Computed values

[r2SCAN] Pd6NiCu (C2/m), neutral Pd vacancy (next to 3 Cu, 1 Ni and 8 Pd), 32-atom cell, from the pure elements: formation energy = 1.3 eV
[PBEsol] monoclinic LaAg8Zn4 (C2/m, No. 12), neutral interstitial C (C_i), 26-atom simulation cell, with respect to the elemental phases: formation energy = 2.6 eV
[N12] monoclinic Hg2TeBr3 (P2_1/c, No. 14), neutral missing Te atom (V_Te), 24-atom simulation cell, with respect to the elemental phases (remark: doubtful: it includes the strain energy of another functional's geometry): formation energy = 1.0 eV
[r2SCAN+D3(BJ)] IrAlF6 (R-3), neutral Ir vacancy, 32-atom cell, from the pure elements: formation energy = 4.5 eV